Computed values

According to r²SCAN+U, triclinic CuNbO₃F in P1̄, triclinic has a net magnetization of 0.0 μ_B/atom.
According to r2SCAN meta-GGA, TiNiZn2 in F-43m has a modulus of rigidity (G) of 54 GPa and an elastic modulus (E) of 144 GPa.
According to G0W0@r²SCAN, 1T-MoS2 in P-3m1 has a band narrowing at E_F from r2SCAN to G0W0 of 0.00 %, a r2SCAN+G0W0 occupied QP bandwidth of 7.08 eV and a G_0W_0(r²SCAN) QP spectral weight Z at the Fermi energy of 0.67.
At the r2SCAN meta-GGA level, tetragonal Li₅CuBi₂ in P4̄m2, tetragonal shows a K_0 of 35 GPa.